{"formula": "ordered Mg0.5Cd0.5PtIn", "sg": "P-4m2", "case": "+1% biaxial strain in the (001) plane", "xc": "rMS-RPBEl", "density of states within about 0.2 eV of the Fermi level [states/eV per atom]": 0.415}